* WGeSi (space group Fdd2, #43): DFT (r2SCAN) energy of formation 0.1 eV per atom
* K$_{8}$TeSe$_{3}$ (space group Pm$\bar{3}$m, #221): DFT-PBEsol energy of formation -1.1 eV per atom